Computed values

Task: estimate the RPBE on rescaled r2SCAN geometries result for cleavage through a sheet of Sn on Cu sites in the (111) plane of Cu (Fm-3m) (2.01 Sn per nm² or 1 per 9 primitive cells of the plane, neutral cell, cut between atomic planes 2.06 Å apart) (remark: not checked against measurements).
Answer: W_sep(with Sn) − W_sep(pure) per Sn atom for rigid cleavage -0.85 eV, σ_max of the rigid traction–separation curve (estimated at the r²SCAN peak position) 15.7 GPa and relative change in peak traction compared with the pure crystal, estimated at the r2SCAN peak opening -9.5 %

Q: What does r2SCAN give for Ga migration by the vacancy mechanism in Nb4N3 (I4/mmm) (on Nb's site, paired with a vacancy of Nb)?
A: The net Bader charge of the Ga atom in the transition state is 0.41 e, the μ(Ga) at the transition state is 0 μ_B, the defect relaxation volume in the saddle-point configuration is 0.7 Å^3, the nearest gallium-nitrogen distance at the transition state is 2.19 angstrom and the nearest gallium-niobium distance at the transition state is 2.62 angstrom.